Computed values

2H-BaNiO₃ (P6₃/mmc), -3% [0001] uniaxial strain / PBEsol / strain energy Es: 9.215 meV per atom / uniaxial stress (tension positive): -7.744 GPa
TiTe2 (Fd-3m) / PBEsol+DMFT / largest screened d-shell local moment in the paramagnetic phase: 0.109 μ_B / maximum equal-time d-shell moment: 1.516 μ_B / quasiparticle mass enhancement: 1.146
LiCdGaTe3 (Cm) / r2SCAN / K0: 32 GPa
Pb₅SnTe₆ (C2/m) / PET-MAD-S 1.6 (machine-learned potential) (remark: without LO-TO splitting) / top zone-centre optical mode: 107 cm^-1
Mg₅In (R32) / HSE06 / DOS within ~0.2 eV of EF: 0.354 states/eV per atom
ZrNbZn6 (P4/mmm) / PBEsol / single-crystal elastic constant C33: 178.3 GPa / single-crystal elastic constant C44: 87.83 GPa / polycrystalline Poisson's ratio ν (Hill average): 0.279 / longitudinal sound speed in the polycrystalline material: 5.160 km/s / S-wave velocity of the polycrystalline material: 2.859 km/s / Debye temperature derived from elastic moduli: 382.0 K
ZrHfSn (P4/nmm) / PET-MAD-S 1.6 (machine-learned potential) / K0: 105 GPa
Ru₂Si₃ (P6₃/mmc) / PBEsol (remark: without LO-TO splitting) / top zone-centre optical mode: 390 cm^-1